Calculated properties

DFT-HSE06 run on Hf₄Ca₃SrO₁₂ (Pm), antimony replacing calcium (Sb_Ca) (site 2 of 3), 1 of 6 replaced finished: substitution energy = 6.5 eV
DFT-HSE06 run on AlGa₂P₃ (Pm), silicon replacing aluminum (Si_Al) (site 1 of 2), 1 of 4 replaced finished: substitution energy = 2.2 eV
PET-MAD-S 1.6 (machine-learned potential) run on PoSe₃ (Im3̄m), indium replacing polonium (In_Po), 1 of 16 replaced finished: substitution energy = -2.1 eV
DFT-PBEsol run on beta-aluminum titanate (Cmcm), ruthenium replacing titanium (Ru_Ti), 1 of 6 replaced finished: substitution energy = 7.7 eV
DFT-HSE06 run on AlB2-type zirconium diboride, bromine replacing boron (Br_B), 1 of 16 replaced (remark: doubtful: it includes the strain energy of another functional's geometry) finished: substitution energy = 9.1 eV
DFT-r2SCAN run on RhTeBr, O substituting for Br in a sheet, 1 in 12 finished: substitution energy = 1.1 eV
DFT-PBEsol run on HgCd₃Se₂Te₂ (Cmm2), arsenic replacing tellurium (As_Te), 1 of 8 replaced (remark: doubtful) finished: substitution energy = 1.2 eV
SevenNet-l3i5 (machine-learned potential) run on GdNbO4 (C2/c), F substituting for O (3-fold site), 1 in 16 finished: substitution energy = 0.1 eV